Computed values

RPBE at r²SCAN's lattice gives C at a substitutional site paired with a F interstitial defect (C_Si–F_i) in diamond cubic Si (charge -1, Cs but nearly C2v symmetry, local vibrational mode: the highest of 3) a harmonic frequency calculated in the 64-atom host supercell with one k-point of 638 cm⁻¹.
r2SCAN predicts that the Si self-interstitial (Si_i) in α-quartz SiO2 (charge +4, C1 symmetry, local vibrational mode: the only one found about its light atoms, mostly of atoms other than the defect's Si, in a phonon gap) (remark: its lab check passed, but had no case like this; further local modes may be missing) has a wave number within the harmonic approximation of 935 cm⁻¹.
ωB97X-D3(BJ) gives gaseous Cr(OH)⁻ (quintet, anion of: hydroxochromium) a mode 1 harmonic frequency (3 modes sorted low to high) of 551 cm⁻¹, a mode 2 harmonic frequency (3 modes sorted low to high) of 588 cm⁻¹ and a mode 3 harmonic frequency (3 modes sorted low to high) of 3859 cm⁻¹.
HSE06 at r²SCAN's lattice gives a Mg-on-Si substitution (Mg_Si) in beta-Si3N4 (charge 0, Cs symmetry, local vibrational mode: the highest of 6, mostly of atoms other than the defect's Mg) (remark: may lie within the host's longitudinal optical band) a wave number within the harmonic approximation of 1207 cm⁻¹.
r²SCAN+rVV10 predicts that the band of the bend of OH bonded to two Hf (mixed with the torsion of OH bonded to Hf; the 4th highest in wavenumber of 5 such; one mode per cell) at the reacting site after the step O-H* + HfI4 → O-HfI3* + HI on hydroxylated monoclinic HfO2(-111), with 2.3 terminal OH and 2.3 bridging OH per nm² (1.3 nm² cell) (remark: such values missed their lab check in r2SCAN+rVV10; the product may have lower forms) has a wave number (harmonic) of 626 cm⁻¹ and a harmonic frequency ω of the deuterated analog (D for H) of 473 cm⁻¹.
rev-vdW-DF2 predicts that the band of the Ge-H stretch of GeH bonded to three Ge (8 modes per cell) on H-saturated Ge(100)-2×1 (two H per dimer, one on each Ge) (1.3 nm² cell) has an intensity-weighted harmonic frequency ΣI_iω_i/ΣI_i of 1966 cm⁻¹.
HSE06 at r²SCAN's lattice gives Si on Hf's site next to interstitial H in HfSiO4 (I41/amd) (charge +1, C1 symmetry, local vibrational mode: the highest of 3, mainly a stretch of O-H) (remark: rough, as the stretch pulls hard on its neighbours) a wave number within the harmonic approximation of 3231 cm⁻¹.
r2SCAN predicts that a F-on-O substitution paired with a H interstitial defect (F_O–H_i) in θ-Al2O3 (charge 0, at a 3-fold site of O, C1 symmetry, local vibrational mode: the 3rd highest of 3, a bend or wag of H across its bonds to Al and Al) has a wave number within the harmonic approximation of 1215 cm⁻¹.
r²SCAN+rVV10 predicts that the band of the in-plane vibration of H bonded to three W (the lower in wavenumber of 2 such; 2 modes per cell) at the reacting site after the step H2 → H* + H* (H2 dissociates at a bond to H) on bare (110)-oriented W (1.1 nm² cell) (remark: such values missed their lab check in r2SCAN+rVV10; the product may have lower forms) has an intensity-weighted harmonic frequency ΣI_iω_i/ΣI_i of 790 cm⁻¹ and a harmonic frequency ω of the deuterated analog (D for H) of 559 cm⁻¹.
PBEsol predicts that the band of the bend of OH bonded to Zr (3 modes per cell) on hydroxylated (-111)-oriented monoclinic ZrO2 surface with 2.3 × 10¹⁴ terminal OH, 2.3 × 10¹⁴ bridging OH and 2.3 × 10¹⁴ H2O per cm² (1.3 nm² cell) (remark: such values missed their lab check in r2SCAN+rVV10) has an intensity-weighted harmonic frequency ΣI_iω_i/ΣI_i of 673 cm⁻¹.
RPBE at r²SCAN's lattice predicts that Zn on Ga's site next to interstitial H in InGaZnO4 (P2/m) (Ga and Zn ordered in rows, charge 0, Cs symmetry, local vibrational mode: the 2nd highest of 3, a bend or wag of H across its bond to O) has a wave number within the harmonic approximation of 862 cm⁻¹.
PBEsol at r²SCAN's lattice predicts that a F-on-O substitution paired with a N-on-O substitution (F_O–N_O) in zincite (ZnO) (charge 0, Cs symmetry, local vibrational mode: the highest of 4, mainly a stretch of Zn-N) (remark: its lab check passed, but had no case like this) has a harmonic frequency calculated in the 72-atom host supercell with one k-point of 671 cm⁻¹.
HSE06 at r²SCAN's lattice gives a F-on-O substitution paired with a H interstitial defect (F_O–H_i) in ordered Hf0.5Zr0.5O2 (Pc) (polar orthorhombic phase, Hf and Zr in alternate (001) planes, charge -2, at a 3-fold site of O, C1 symmetry, local vibrational mode: the 2nd highest of 3) a harmonic frequency calculated in the 96-atom host supercell with one k-point of 1306 cm⁻¹.
rev-vdW-DF2 gives the band of the symmetric Mo-F stretch of F bonded to three Mo (one mode per cell) at the reacting site before the step F* + H* → HF (earlier: HF dissociates at a bond to H) on bare (110)-oriented Mo (1.1 nm² cell) (remark: such values missed their lab check in r2SCAN+rVV10) a wave number (harmonic) of 396 cm⁻¹.
ωB97X-D3(BJ) predicts that gaseous FeBr2⁻ (quartet, anion of: iron dibromide) has a mode 1 harmonic frequency (4 modes sorted low to high) of 77 cm⁻¹, a mode 2 harmonic frequency (4 modes sorted low to high) of 77 cm⁻¹, a mode 3 harmonic frequency (4 modes sorted low to high) of 176 cm⁻¹ and a mode 4 harmonic frequency (4 modes sorted low to high) of 328 cm⁻¹.
RPBE at r²SCAN's lattice predicts that a C-on-O substitution paired with a Zr-on-Ga substitution (C_O–Zr_Ga) in β-Ga2O3 (charge -1, at a 6-fold site of Ga and a 4-fold site of O, C1 symmetry, local vibrational mode: the only one, mainly a stretch of Ga-C) (remark: its lab check passed, but had no case like this) has a wave number within the harmonic approximation of 930 cm⁻¹.